Computed values

Task: estimate the DD-RSH-CAM result for the O(i) defect in α-aluminium oxide (R-3c, rhombohedral).
Answer: transition level above valence band (+1/0) 2.44 eV, transition level below conduction band (+1/0) 7.62 eV, transition level above valence band (0/-2) 5.68 eV and transition level below conduction band (0/-2) 4.37 eV

Task: estimate the r2SCAN with HSE06 band edges result for the O(i) defect in clinoenstatite (magnesium metasilicate) (remark: further charges may be stable).
Answer: transition level above valence band (0/-1) 2.67 eV, transition level below conduction band (0/-1) 4.06 eV, transition level above valence band (-1/-2) 3.22 eV and transition level below conduction band (-1/-2) 3.50 eV

Task: estimate the hybrid DFT (HSE06) result for the V(P) defect in hexagonal SrIn2P2 (P63/mmc, hexagonal).
Answer: transition level above valence band (+1/0) 0.28 eV, transition level below conduction band (+1/0) 0.74 eV, transition level above valence band (0/-1) 0.46 eV, transition level below conduction band (0/-1) 0.56 eV, transition level above valence band (-1/-2) 0.98 eV and transition level below conduction band (-1/-2) 0.04 eV

Q: What does DFT (r2SCAN) give for N on O's site next to a vacancy of O in bixbyite In2O3 (Ia-3) (remark: the host may rearrange around N_O–v_O(+6); N_O–v_O(+6) may not be converged; the host may rearrange around N_O–v_O(+4))?
A: The transition level above valence band (+6/+4) is -0.37 eV.